## amorphous form of InGaZnO₄, Ga atom (with a share of the trapped electrons; neighbours O at 1.85, 1.86 and 1.93 Å; nearest metal Zn at 2.55 Å; 3.03 Å from the defect) at interstitial H (charge -1; as a hydroxyl; nearest metals Zn at 2.5 Å, Zn at 2.5 Å, Ga at 2.7 Å, In at 2.9 Å and Ga at 3.0 Å)
r2SCAN results
remark: not checked against measurements; a learned potential made the glass; it may ionize in a larger cell; metals trap two of the electrons, and in HSE06 such forms are almost never as stable as charge +1; without the cell's charged background, about 0.2 eV higher per unit of positive charge; with the core hole its sign may differ
Ga 1s binding energy shift in the initial-state approximation, relative to the Ga mean in the pristine film: -0.48 eV
initial-state chemical shift of the Ga 1s XPS binding energy from the same atom's defect-free value: -0.07 eV

## amorphous SiO₂ with 4.1 OH/nm², Mo(CO)6 adsorbed on a full inhibitor layer of trimethoxy(propyl)silane (bound by Si(nPr)(OMe)3 + H* → SiC5H13O2* + CH4O; 2.8 per nm²), slab cell with a surface area of 1.45 nm²
transition-state theory on HSE06-D3(BJ)//r2SCAN+rVV10 results
remark: not checked against measurements; one patch of a glass that a learned potential made; the slab has a lower form; with estimated vibrations
activation energy of non-dissociative desorption at 250 °C (Arrhenius): 0.41 eV
common logarithm of k_des in s⁻¹ for the molecularly adsorbed species leaving intact at 150 °C: 11.5
common logarithm of k_des in s⁻¹ for the molecularly adsorbed species leaving intact at 250 °C: 12.5
common logarithm of k_des in s⁻¹ for the molecularly adsorbed species leaving intact at 350 °C: 13.1